{"compound": "ordered Sn₀.₁₂₅Si₀.₈₇₅", "space_group": "P2/m", "system": "Si-site Al (Al_Si) (site 5 of 7), 1 in 28", "method": "DFT (r2SCAN)", "cell length a [Å]": 6.892, "cell parameter along the b axis [Å]": 3.922, "c-axis length [Å]": 13.15, "mean dopant-site bond length (CN = 4) [Å]": 2.466, "relative variation of the volume per atom [%]": 0.665}
{"compound": "PtNi₅Al₆(010) surface", "space_group": "Cmmm", "system": "18.5 Å film", "method": "hybrid DFT (HSE06)", "work function Φ [eV]": 4.88}
{"compound": "tritin tetroxide(100) surface", "space_group": "Pbam", "system": "14.6 Å film", "method": "DFT-PBEsol", "surface energy [J/m^2]": 0.27}
{"compound": "strontium zirconium selenide(010) surface", "space_group": "Pnma", "system": "7.9 Å film", "method": "vdW-DF-cx", "remark": "doubtful: it includes the strain energy of another functional's geometry", "surface energy [J/m^2]": 0.75}
{"compound": "CaMg₆Cu₆", "space_group": "C2/m", "system": "Cu-site Fe (Fe_Cu) (site 2 of 2), 1 in 12", "method": "MACE-MPA-0 (machine-learned potential)", "substitutional energy [eV]": 0.91}
{"compound": "cesium tribromide(112̄0) surface", "space_group": "R3̄m", "system": "9.6 Å film", "method": "DFT (LDA)", "remark": "doubtful: it includes the strain energy of another functional's geometry", "surface energy [J/m^2]": 0.15}
{"compound": "Ga₃N₂P", "space_group": "P3m1", "method": "DFT (r2SCAN)", "cell length a [Å]": 3.395, "c-axis length [Å]": 8.454, "D_calc [g/cm³]": 5.278, "avg. NN distance r_NN [Å]": 2.011, "minimum interatomic distance [Å]": 1.948}
{"compound": "alpha-copper(I) tetrabromoaluminate(101) surface", "system": "5.0 Å film", "method": "PBEsol+D3(BJ)", "remark": "doubtful: it includes the strain energy of another functional's geometry", "surface energy [J/m^2]": 0.22}
{"compound": "Pt₃Ni₂CuAl₆", "space_group": "Cmmm", "system": "neutral Al-on-Ni antisite defect (Al_Ni), 24-atom cell", "method": "AM05", "DOS within ~0.4 eV of E_F [states/eV per atom]": 0.288}
{"compound": "Ti₂Ru₃Ni₂Al₃", "space_group": "P4mm", "system": "Ni-site Pd (Pd_Ni) (next to 4 Al, 4 Ni, 2 Ru and 4 Ti), 1 in 8", "method": "hybrid DFT (HSE06)", "substitutional energy [eV]": -0.56}
{"compound": "MgHf₂Ni₄Al", "space_group": "P3̄m1", "method": "DFT-PBEsol", "bulk modulus B [GPa]": 151}
{"compound": "TiSnPtS₄Se₂", "space_group": "Cm", "method": "MS-PBEl", "remark": "doubtful", "effective mass of electrons [mₑ]": 1.54}
{"compound": "ordered W₀.₅Mo₀.₅Si", "space_group": "P4mm", "system": "neutral Mo-site vacancy (V_Mo), 32-atom cell", "method": "DFT (r2SCAN)", "DOS within ~0.4 eV of E_F [states/eV per atom]": 0.350}
{"compound": "MgZrIrAl(110) surface", "space_group": "F4̄3m", "system": "11.3 Å film", "method": "DFT (r2SCAN)", "surface energy [J/m^2]": 1.73}
{"compound": "Cu₂SnTe₃", "space_group": "Imm2", "method": "hybrid DFT (HSE06)", "remark": "doubtful: it includes the strain energy of another functional's geometry", "formation energy [eV/atom]": -0.25, "measured": "Cu2SnTe3 (phase not stated): formation enthalpy = -118.7 kJ/mol (298 K, EMF)"}
{"compound": "HfZr2MoN4", "space_group": "P3m1", "system": "Nb substituting for Hf, 1 in 4", "method": "hybrid DFT (HSE06)", "remark": "doubtful: it includes the strain energy of another functional's geometry", "substitutional energy [eV]": 0.68}
{"compound": "SrLaAu₃(010) surface", "space_group": "Cmcm", "system": "14.3 Å film", "method": "hybrid DFT (HSE06)", "DOS within ~0.2 eV of E_F [states/eV per atom]": 0.509}
{"compound": "chalcopyrite copper aluminum telluride", "system": "Al-site Ni (Ni_Al), 10% Ni", "method": "DFT-PBEsol", "remark": "doubtful: the moment doesn't fit the electron count, so bands are partly filled on this k-mesh", "total spin magnetic moment of the cell [μB]": 1.705, "maximum site-projected spin moment [μB]": 0.711}
{"compound": "Cs₃Ag₃As₂", "space_group": "R3̄m", "method": "DFT (r2SCAN)", "mean atomic volume [Å3/atom]": 33.4}
{"compound": "Rb₂PdF₂Cl₂", "space_group": "Cmmm", "system": "neutral native Pd interstitial (Pdᵢ), 28-atom cell, from the pure elements", "method": "MACE-MPA-0 (machine-learned potential)", "E_form [eV]": 1.66}
{"compound": "Ba₂ScZrO₆", "space_group": "Fm3̄m", "method": "SOGGA", "DOS within ~0.4 eV of E_F [states/eV per atom]": 0.727}
{"compound": "TiTaCr₄", "space_group": "F4̄3m", "system": "Ti-site Sc (Sc_Ti), 1 in 4", "method": "DFT-PBEsol", "DOS within ~0.4 eV of E_F [states/eV per atom]": 0.688}
{"compound": "Rb₂PdAgF₆", "space_group": "I4/mmm", "system": "neutral F-site vacancy (V_F) (site 2 of 2), 30-atom cell", "method": "DFT-PBEsol", "average outward displacement of the defect's nearest neighbors [Å]": -0.185, "largest displacement magnitude among host-lattice atoms [Å]": 0.253}
{"compound": "Ta2PdSe6", "space_group": "C2/m", "method": "HSE06+D3(BJ)", "DOS within ~0.4 eV of E_F [states/eV per atom]": 0.110}
{"compound": "Sr2TiRuO6", "space_group": "Fm-3m", "method": "PBEsol+DMFT", "largest screened d-shell local moment in the paramagnetic phase [μB]": 1.531, "max. d-shell μ_inst [μB]": 1.978}
{"compound": "HfTa₄Si₃", "space_group": "I4/mcm", "method": "HSE12s", "DOS within ~0.4 eV of E_F [states/eV per atom]": 0.490}
{"compound": "lead(IV) sulfide", "system": "(010)-oriented film, about 10 Å thick, with Ge for the outermost Pb", "method": "rMS-RPBEl", "EA [eV]": 4.35}
{"compound": "Zr₄C₂SbS(112̄0) surface", "space_group": "P6̄m2", "system": "6.8 Å film", "method": "vdW-DF2", "work function Φ [eV]": 3.50}
{"compound": "Y₂Ir₃GaSi₄", "space_group": "P4̄m2", "system": "neutral Si-site vacancy (V_Si) (site 3 of 3), 30-atom cell", "method": "hybrid DFT (HSE06)", "remark": "doubtful: the average over energy may be far from the value at the Fermi level itself, and can even change the other way", "DOS within ~0.4 eV of E_F [states/eV per atom]": 0.395}
{"compound": "AgAl₃", "space_group": "P4/nmm", "method": "DFT (r2SCAN)", "DOS within ~0.2 eV of E_F [states/eV per atom]": 0.333}
{"compound": "Fe₅Ga", "space_group": "Cmmm", "method": "DFT (r2SCAN)", "mean atomic volume [Å3/atom]": 12.1}
{"compound": "rhombohedral neodymium oxyfluoride", "space_group": "R3̄m", "method": "LDA (VWN)", "maximum site-projected spin moment [μB]": 2.988}